Calculated properties

Calculations on the (110) AlTi2W surface (P4/mmm) (film thickness 4.6 Å) with LDA (remark: doubtful: it includes the strain energy of another functional's geometry) yield a surface energy of 2.43 J/m2. Calculations on the (101) Al4NiSc2Si2 surface (I4/mmm) (film thickness 7.8 Å) with SevenNet-0 (machine-learned potential) yield a surface energy of 1.16 J/m2. With HSE, we obtain for the (100) Mo4Ta5 surface (I4/mmm) (film thickness 9.6 Å) (remark: doubtful: it includes the strain energy of another functional's geometry) a surface energy of 3.73 J/m2. With r²SCAN, we obtain for the (100) Ba2PSb2Sc2 surface (I4/mmm) (film thickness 7.4 Å) a surface energy of 0.72 J/m2. With mBEEF, we obtain for the (100) Au2SbSr2 surface (Immm) (film thickness 11.4 Å) (remark: doubtful: it includes the strain energy of another functional's geometry) a surface energy of 0.61 J/m2. With SevenNet-l3i5 (machine-learned potential), we obtain for the (001) face of dicalcium silicate (Ca2SiO4) (C2/c) (film thickness 11.9 Å) a surface energy of 0.66 J/m2. With LDA, we obtain for the (11-20) Al2IrLa surface (R3m) (film thickness 6.5 Å) (remark: doubtful: it includes the strain energy of another functional's geometry) a surface energy of 1.45 J/m2. Calculations on the (110) N4Nb2TaTi surface (P4mm) (film thickness 8.6 Å) with HSE (remark: doubtful: it includes the strain energy of another functional's geometry) yield a surface energy of 1.30 J/m2. Calculations on the (110) AgBa5 surface (P4/mmm) (film thickness 8.8 Å) with GGA-PBEsol yield a surface energy of 0.38 J/m2. With HISS, we obtain for the (001) MgScZr surface (P4/nmm) (film thickness 13.4 Å) (remark: doubtful: it includes the strain energy of another functional's geometry) a surface energy of 1.62 J/m2. Calculations on the (110) TiZn4Zr5 surface (P4/mmm) (film thickness 4.6 Å) with PET-OMAD-S (machine-learned potential) yield a surface energy of 1.63 J/m2. Calculations on the (10-10) β-polonium surface (film thickness 12.4 Å) with SG4 yield a surface energy of 0.33 J/m2. Calculations on the (100) Cu2Sc2Zn3 surface (C2/m) (film thickness 12.5 Å) with r²SCAN yield a surface energy of 1.45 J/m2. Calculations on the (100) CuTiZr surface (I4mm) (film thickness 9.2 Å) with r²SCAN-L (remark: doubtful: it includes the strain energy of another functional's geometry) yield a surface energy of 2.00 J/m2. With PET-OMat-S (machine-learned potential), we obtain for the (101) InNb5 surface (P4/mmm) (film thickness 9.6 Å) a surface energy of 1.95 J/m2. Calculations on the (100) NaRbS surface (P4/nmm) (film thickness 11.6 Å) with SCAN (remark: doubtful: it includes the strain energy of another functional's geometry) yield a surface energy of 0.43 J/m2. With GGA-PBEsol, we obtain for the (100) Ga3RhSr surface (I4mm) (film thickness 8.7 Å) a surface energy of 0.99 J/m2. Calculations on the (010) CN3Nb2Ti2 surface (C2/m) (film thickness 7.6 Å) with HSE (remark: doubtful: it includes the strain energy of another functional's geometry) yield a surface energy of 2.91 J/m2. Calculations on the (001) AgHfSc surface (Pnma) (film thickness 6.0 Å) with GGA-PBEsol yield a surface energy of 2.19 J/m2. With HSE, we obtain for the (10-10) AlCTaZr surface (P63mc) (film thickness 13.7 Å) (remark: doubtful: it includes the strain energy of another functional's geometry) a surface energy of 2.89 J/m2. With PET-OMat-S (machine-learned potential), we obtain for the (101) Ge4Pd5Pt4 surface (I4/m) (film thickness 3.7 Å) a surface energy of 1.16 J/m2. With BLYP, we obtain for the (110) half-Heusler BiPdYb surface (film thickness 4.7 Å) (remark: doubtful: it includes the strain energy of another functional's geometry) a surface energy of 0.43 J/m2. Calculations on the (110) Al4CoCu2 surface (C2/m) (film thickness 7.9 Å) with BEEF-vdW (remark: doubtful: it includes the strain energy of another functional's geometry) yield a surface energy of 1.23 J/m2. With PET-OMAD-S (machine-learned potential), we obtain for the (111) surface of Zr6In2N (Fm-3m) (20.6 Å film) a surface energy of 1.56 J/m2.